The reaction GeH3C4H9(g) → GeH2C4H9* + H* (dissociative adsorption) at the two atoms of one dimer (bare Si and bare Si) on otherwise Cl-passivated Si(001)-2×1 surface (surface supercell of 2.36 nm²) was studied in transition-state theory on HSE06-D3(BJ)//r²SCAN+rVV10 (remark: r2SCAN+rVV10 missed its lab check on barriers), where its log10[k(400 °C)/s⁻¹], starting from the adsorbed state equals 10.8, its log10[k(600 °C)/s⁻¹], starting from the adsorbed state equals 11.3, its log10[k(800 °C)/s⁻¹], starting from the adsorbed state equals 11.6 and its log10[k(1000 °C)/s⁻¹], starting from the adsorbed state equals 11.8.
Within transition-state theory on rev-vdW-DF2//r²SCAN+rVV10, the reaction BH2* → BH* + H* (decomposition of an adsorbed fragment; the group's H moves to a surface Si atom that is two bonds from its site) at two neighbouring top atoms (Si-BH2 and bare Si) on otherwise H-covered 4H-SiC(0001) (surface supercell of 0.98 nm²) (remark: r2SCAN+rVV10 missed its lab check on barriers) is found to have a common logarithm of the reaction rate constant over the barrier (s⁻¹) at T = 1100 °C of 10.2, a common logarithm of the reaction rate constant over the barrier (s⁻¹) at T = 1350 °C of 10.6 and a common logarithm of the reaction rate constant over the barrier (s⁻¹) at T = 1600 °C of 10.8.
The reaction Cl* + H* → HCl(g) (recombinative desorption) at two top atoms that surface each other across a trough (Si-Cl and Ge-H) on otherwise hydrogen-terminated Si(110) surface (surface supercell of 1.25 nm²) was studied in transition-state theory on HSE06-D3(BJ)//r²SCAN+rVV10 (remark: r2SCAN+rVV10 missed its lab check on barriers; the products lie above the transition state), where its common logarithm of the reaction rate constant over the barrier (s⁻¹) at T = 400 °C equals -5.9, its common logarithm of the reaction rate constant over the barrier (s⁻¹) at T = 600 °C equals -1.3, its common logarithm of the reaction rate constant over the barrier (s⁻¹) at T = 800 °C equals 1.6 and its common logarithm of the reaction rate constant over the barrier (s⁻¹) at T = 1000 °C equals 3.6.
Within transition-state theory on r²SCAN+rVV10, the reaction Si (adatom) + Ga (top layer) → Si (top layer) + Ga (adatom) (an adatom's exchange into the top layer) on clean GaP(110) (1.25 nm² cell) (remark: not checked against measurements) is found to have a common logarithm of the reaction rate constant over the barrier (s⁻¹) at T = 400 °C of 6.8, a common logarithm of the reaction rate constant over the barrier (s⁻¹) at T = 550 °C of 7.9 and a common logarithm of the reaction rate constant over the barrier (s⁻¹) at T = 700 °C of 8.7.
Within transition-state theory on r²SCAN+rVV10, the reaction NH3(g) → NH2* + H* (dissociative adsorption; NH2 goes to the Ga atom and H to the N atom) at two top atoms that surface each other across a trough (bare Ga and bare N) on GaN(101̄0) surface without adsorbates (surface supercell of 1.32 nm²) (remark: this method missed its lab check on barriers) is found to have a log10[k(700 °C)/s⁻¹], starting from the adsorbed state of 12.4.
The ligand transfer O* + NbF5 → O-NbF4* + F*, which hands F to a top Hf atom (originally bonded to 5 O) on pristine amorphous HfO₂ surface (cell area 1.19 nm²) was studied in transition-state theory on ωB97M-V//r²SCAN+rVV10 (remark: not checked against measurements; a higher saddle may lie on the way; a ligand has nearly transferred in the adsorbed state; one patch of a glass that a learned potential made), where its log10 of the kinetic constant in s⁻¹ for the adsorbed molecule passing over the barrier at 150 °C equals 10.9, its log10 of the kinetic constant in s⁻¹ for the adsorbed molecule passing over the barrier at 250 °C equals 11.2 and its log10 of the kinetic constant in s⁻¹ for the adsorbed molecule passing over the barrier at 350 °C equals 11.5.
The reaction P (adatom) + As (top layer) → P (top layer) + As (adatom) (an adatom's exchange into the top layer) on GaAs(110) surface without adsorbates (surface supercell of 1.35 nm²) was studied in transition-state theory on r²SCAN+rVV10 (remark: not checked against measurements; a lower path may exist), where its common logarithm of the reaction rate constant over the barrier (s⁻¹) at T = 400 °C equals 7.6, its common logarithm of the reaction rate constant over the barrier (s⁻¹) at T = 550 °C equals 8.5 and its common logarithm of the reaction rate constant over the barrier (s⁻¹) at T = 700 °C equals 9.1.
Within transition-state theory on rev-vdW-DF2//r²SCAN+rVV10, the etch step *NbF2 + *F → NbF3(g) (the Nb is an adatom, and takes F from the terrace) on Nb(110) with 3.3×10¹⁴ F/cm² on its terrace (cell area 1.23 nm²) (remark: not checked against measurements; the products lie above the transition state) is found to have a log10(k [s⁻¹]) of the activated step at 25 °C of 1.7, a log10(k [s⁻¹]) of the activated step at 250 °C of 6.6 and a log10(k [s⁻¹]) of the activated step at 600 °C of 9.2.